Simulation summary

When polar dissociation of Si$_2$H$_4$(g) to SiH$_2$⁺ + SiH$_2$⁻ by electron collision (parent molecule: disilene) is calculated with B2GP-PLYP-D3(BJ)//ωB97X-D3(BJ) (remark: not checked against measurements), the thermodynamic threshold (T = 0 K) is 10.51 eV.
When N on O's site next to Si on In's site in bixbyite In2O3 (space group Ia-3) (charge +3, spin 1/2, on the In site with 6 O at a mean 2.19 Å, about C1 symmetry, nucleus: In with 6 O at 2.11 to 2.35 Å, 3.22 Å from the atom with the most spin) is calculated with PBEsol on HSE06 geometries, the indium-115 quadrupole coupling constant eQV_zz/h is 227 MHz and the Voronoi atomic spin population ρ is 0.008 electrons.
When NaTl-type LiZn (r2SCAN structure) is calculated with HSE06 hybrid DFT, the ballistic conductance per unit area across the (001) plane is 0.899 ×10¹⁵ S/m², the ballistic conductance per unit area across the (110) plane is 0.874 ×10¹⁵ S/m² and the ballistic conductance per unit area across the (111) plane is 0.903 ×10¹⁵ S/m².
We ran scalar-relativistic LDA on an isolated La⁰–Tl⁰ atom pair (lowest electronic state found, head-on collision, by centre-of-mass energy) (remark: not checked against measurements) and found that its minimum interatomic separation R$_{min}$ in a collision at 300 eV is 1.043 Å, its minimum interatomic separation R$_{min}$ in a collision at 1000 eV is 0.785 Å and its minimum interatomic separation R$_{min}$ in a collision at 3000 eV is 0.579 Å.
We ran DFT (PBEsol) on wurtzite AlN alloyed with Mg and Hf at 8.33% and 8.33% of the cation sites, respectively ((0001) film at 0% biaxial strain, one quasi-random Al40Mg4Hf4N48 cell) (remark: not checked against measurements) and found that its clamped static relative permittivity perpendicular to the c axis is 8.86 and its ε$_∥$(0) for E ∥ c at fixed strain is 11.57.
When an α-PbO$_2$-type TiO$_2$ supercell (8 formula units) containing 1 P_Ti and 1 N_O substitutional defects (lowest arrangement found, stress-free) is calculated with DFT-LDA (remark: the same calculation in r2SCAN+rVV10 missed its lab check; these methods wrongly put other TiO2 phases below rutile; the α-PbO2-type cell's phonons weren't tested), the energy with the rutile phase taken as zero is 12.6 meV per formula unit.
When the formation of AlH* and hfac* from AlH(hfac)* on the Ru(0001) substrate (hfac: hexafluoroacetylacetonate) is calculated with harmonic transition-state theory on rev-vdW-DF2 (remark: this method missed its lab check on barriers), the log10(k$_1$/s⁻¹), forward step, T = 200 °C is 0.2, the log10(k$_1$/s⁻¹), forward step, T = 300 °C is 2.5, the log10(k$_1$/s⁻¹), forward step, T = 400 °C is 4.1 and the log10 of the reverse rate constant in s⁻¹ at 300 °C, per site at unit coverages is 10.8.
We ran transition-state theory on rev-vdW-DF2//r2SCAN+rVV10 (no better than guessing on published processes) on the initial uptake of MoO2Cl2 after the inhibitor (dimethylamino)trimethylsilane (100 Pa; a full layer wherever it stays) on bare Mo(110) versus bare amorphous HfO2 (precursor at 10 Pa) (remark: this method missed its lab check on sticking probabilities; first steps on ideal surfaces, not a film's selectivity; one patch of a glass that a learned potential made; the limits are for a further step that takes 1 s or no time; this approach missed its lab check on selectivity; uptake on Mo(110) may be too high; uptake on bare HfO2 is rough) and found that its lower limit of log10 of the uptake rate on Mo(110) over that on bare HfO2 (250 °C) is 0.0, its lower limit of log10 of the uptake rate on Mo(110) over that on bare HfO2 (400 °C) is 0.0, its lower limit of log10 of the uptake rate on Mo(110) over that on bare HfO2 (550 °C) is 0.0, its upper limit of log10 of the uptake rate on Mo(110) over that on bare HfO2 (250 °C) is 7.6, its upper limit of log10 of the uptake rate on Mo(110) over that on bare HfO2 (400 °C) is 9.7 and its upper limit of log10 of the uptake rate on Mo(110) over that on bare HfO2 (550 °C) is 3.3.
We ran DFT (PBEsol) on Sr-doped monoclinic ZrO$_2$ (P21/c) with Sr on 3.12% of cation sites and charge-compensating vacancies on 1.56% of O sites (clamped to the polar phase's (001) plane at 0% biaxial strain, in its own lowest orientation, one quasi-random Zr31SrO63 cell) (remark: not checked against measurements) and found that its shortest edge length of the pseudo-cubic unit cell is 5.056 Å, its middle pseudocubic lattice parameter is 5.267 Å and its longest pseudocubic lattice parameter is 5.298 Å.
When the gas-phase reaction HfI4 + SiH(OSiH3)3 → Hf(Si(OSiH3)3)I3 + HI (second reactant: a molecular model of a hydride; surface modeled: silica) is calculated with PBE0-D3(BJ)//ωB97X-D3(BJ) (remark: not checked against measurements; the saddle lies below the separated products; another of the model's groups binds in the highest saddle, which may lie too low), the ΔH‡ (298 K, singlet path, vs. separated reactants) is 167.2 kJ mol⁻¹.
We ran r2SCAN on HSE06 geometries on a substitutional Cd atom in diamond cubic Si (space group Fd-3m) (charge 0, spin 1, about C3v symmetry, nucleus: Si with 4 Si at 2.31 to 2.36 Å, 2.31 Å from the atom with the most spin, mean of 3 alike) (remark: the ground state is unsure; the isotropic part lacks core polarization) and found that its ²⁹Si isotropic hyperfine coupling constant is 2.40 MHz and its ²⁹Si anisotropic HFCC A$_{aniso}$ (A∥ = A$_{iso}$ + 2A_aniso) is -0.70 MHz.
When amorphous TiSi with one added Ru atom (relaxed from the largest voids, mean over sites) is calculated with RPBE on r2SCAN geometries (remark: the same calculation in r2SCAN missed its lab check; a learned potential made the glass; a lower path may be missing; single hops understate the barrier to diffusion), the migration barrier of the lowest-energy single hop, relative to its starting site is 1.43 eV and the dissolution energy at the saddle point of the lowest-barrier hop, relative to bulk Ru is 0.40 eV.
We ran r2SCAN meta-GGA on B-doped monoclinic ZrO$_2$ (P21/c) with B on 6.25% of cation sites and charge-compensating vacancies on 1.56% of O sites (stress-free, one quasi-random Zr30B2O63 cell) and found that its average clamped static dielectric constant is 19.0, its smallest eigenvalue of the static ε$_r$ tensor at zero strain change is 16.6, its intermediate principal value of the clamped static dielectric tensor is 19.6 and its largest principal static dielectric constant at fixed strain is 20.8.
We ran r2SCAN meta-GGA on a +2 charged peroxide defect (self-trapped holes) in amorphous indium gallium zinc oxide (In:Ga:Zn = 1:4:1) (charge +2, as a peroxide ion, with O bonded to In at 2.23 Å, Ga at 2.31 Å, and O bonded to Ga at 1.92 Å, Zn at 2.13 Å) (remark: a learned potential made the glass; the holes would rather be in the valence band) and found that its interatomic distance in the O–O bond is 1.488 Å, its wavenumber of the highest harmonic normal mode of the defect in a frozen host is 866 cm⁻¹ and its mean Bader charge on those oxygen atoms is -0.71 e.
When one F atom replacing one O atom in a-InGaZnO$_4$ at a reduced density of 5.53 g/cm³ (charge +1, as a fluoride ion, with F bonded to Zn at 2.01 Å, In at 2.17 Å) is calculated with r2SCAN meta-GGA (remark: a learned potential made the glass), the wavenumber of the highest harmonic normal mode of the defect in a frozen host is 355 cm⁻¹ and the Bader charge on that F atom is -0.79 e.
When an O atom (bonded to 2 In and 2 Zn; 3.03 Å from the defect) at an O vacancy holding one H (charge +1; as H on metal; the missing O was bonded to 3 In; nearest metals In at 2.1 Å, In at 2.2 Å, In at 2.9 Å, In at 3.5 Å and Zn at 3.6 Å) in amorphous indium zinc oxide with an atomic In:Zn ratio of 1:5 is calculated with HSE06 on r2SCAN geometries (remark: such values missed their lab check; a learned potential made the glass), the ¹⁷O quadrupole coupling constant (C_Q) is -0.75 MHz.